Computed values

r2SCAN gives La2ReO5 [I4/m] a rms displacement along one axis at 298 K (La) of 0.071 Å, a rms displacement along one axis at 298 K (Re) of 0.059 Å and a rms displacement along one axis at 298 K (O) of 0.084 Å.